Computed values

r2SCAN run on B2 Co2 Ru1 Sm1 (Cmmm, orthorhombic), (201) surface finished: specific surface energy = 2.17 J m-2
r2SCAN run on Nb16 O32 Sr5 (C2, monoclinic) finished: formation energy per atom = -2.75 eV atom⁻¹
PBEsol run on Hf6TiN8 (Fm-3m) finished: incompressibility = 262 GPa
r2SCAN+rVV10 run on Ag1 Cu3 In4 Te8 (P1, triclinic) finished: calculated density = 6.02 g/cm³, energy relative to the most stable decomposition products = 2 meV per atom, E_coh per atom = 3.21 eV atom⁻¹
r2SCAN run on Al2 Fe3 N1 O2 (P-3m1, trigonal), elements: metals finished: ΔE for the lowest-energy site swap of two unlike atoms = 2.79 eV
r2SCAN run on chalcopyrite ZnGeP2 (I-42d) finished: magnetic moment = 0.00 μB per atom
r2SCAN+rVV10 run on rock-salt SrTe (Fm-3m), no spin finished: calculated density = 4.83 g/cm³, E_coh per atom = 4.26 eV atom⁻¹ [measured: SrTe (Fm-3m): cohesive energy 165 kcal/mol; SrTe (rock-salt, Fm-3m): density 4.83 g/cm³]
r2SCAN run on PbTi12Ge11O48 (Cmmm) finished: calculated density = 5.35 g/cm³, energy relative to the most stable decomposition products = 26 meV per atom
HSE06 run on Ba1 Ge3 Hf1 O9 (P321, trigonal) finished: computed bandgap energy = 3.71 eV
r2SCAN run on Bi6 O8 S1 (R-3, rhombohedral) finished: atomic volume = 18.7 Å³/atom
r2SCAN run on Ir1 Si1 V1 (F-43m, cubic) finished: atomic volume = 15.5 Å³/atom
r2SCAN+rVV10 run on Hf3 S8 Sn1 (P-3m1, trigonal) finished: calculated density = 5.55 g/cm³, energy relative to the most stable decomposition products = 46 meV per atom, E_coh per atom = 5.45 eV atom⁻¹